Calculated properties

Within r²SCAN+rVV10+SOC, a (100) slab of Au₈Pd₂Y in C2/m, monoclinic (14.4 Å film) is found to have a work function Φ of 4.8 eV.
Within DFT (PBEsol), a (111) slab of InTi₃ in Pm3̄m, cubic (9.5 Å film) is found to have a work function Φ of 4.4 eV.
Within DFT (PBEsol), a (101̄1) slab of Ir₂PdY₄ in R3̄m, rhombohedral (4.1 Å film) is found to have a work function Φ of 2.4 eV.
Within DFT (PBEsol), the (100) surface of CaMgBi in I4/mmm (6.8 Å film) is found to have a work function Φ of 3.6 eV.
Within hybrid DFT (HSE06), a (100) film of ZrPd2Cu (about 8 Å thick ({110} on the underlying tetragonal axes), with Ni for the outermost Cu) is found to have a work function Φ of 4.0 eV.
The (100) surface of In4GeS3 in Pmmn (11.1 Å film) was studied in hybrid DFT (HSE06) (remark: doubtful: this k-mesh is coarse for a metal), where its work function Φ equals 3.6 eV.
Within DFT (LDA), a (001) slab of MnNi₂ in I4₁/amd, tetragonal (16.2 Å film) is found to have a work function Φ of 4.9 eV.
Within hybrid DFT (HSE06), a (110) slab of Hf₂N₅VZr₂ in C2/m, monoclinic (11.9 Å film) (remark: doubtful) is found to have a work function Φ of 3.7 eV.
Within MGGAC, a (10-10) film of NiGe (about 10 Å thick) is found to have a work function Φ of 4.8 eV.
A slab model of the (100) surface of AlCa₂F₈ (about 13 Å thick (on the ordered crystal's own axes), with Mg for the outermost Ca) was studied in hybrid DFT (HSE06), where its work function Φ equals 9.8 eV.
The (110) surface of Ta4GaB in P4/mcc (8.5 Å film) was studied in SOGGA, where its work function Φ equals 4.0 eV.
A (100) slab of Se₅SiY₅ in C2/m, monoclinic (18.2 Å film) was studied in DFT (PBEsol), where its work function Φ equals 3.5 eV.
Within hybrid DFT (HSE06), a (101) slab of SbTi₃ in I4/mcm, tetragonal (11.6 Å film) is found to have a work function Φ of 3.6 eV.
Within HISS+SOC, a (010) slab of AlTa₃ in Cmcm, orthorhombic (14.2 Å film) is found to have a work function Φ of 4.6 eV.
Within DFT (PBEsol), a (0001) slab of Cu₃Pt in P6₃/mmc, hexagonal (8.4 Å film) is found to have a work function Φ of 5.2 eV.
A (101̄0) slab of F₆Li₂Nb in P3̄1m, trigonal (12.8 Å film) was studied in DFT (PBEsol), where its work function Φ equals 2.8 eV.
Within DFT (PBEsol), the (001) surface of HfTaC2 in P4/nmm (9.0 Å film) is found to have a work function Φ of 3.5 eV.
Within DFT (PBEsol), a (110) slab of Bi₂GaIn in I4̄2d, tetragonal (6.9 Å film) is found to have a work function Φ of 4.3 eV.
The (001) surface of Ni5SnAs2 in Immm (5.6 Å film) was studied in DFT (r2SCAN), where its work function Φ equals 5.1 eV.
A (001) slab of AlAu in P4/nmm, tetragonal (15.8 Å film) was studied in TASK, where its work function Φ equals 3.9 eV.
Within hybrid DFT (HSE06), a (001) slab of Ba₂O₄Ta in I4/mmm, tetragonal (19.9 Å film) (remark: doubtful) is found to have a work function Φ of 2.6 eV.
A (112̄0) slab of AgAu₂InSb in P3m1, trigonal (8.6 Å film) was studied in MS-PBEl, where its work function Φ equals 4.4 eV.
A sheet of Sn2Te2Se was studied in r²SCAN+rVV10, where its work function Φ equals 5.0 eV.
Within HISS, a (112̄0) slab of BaInO₆Te in P312, trigonal (5.5 Å film) is found to have a work function Φ of 8.2 eV.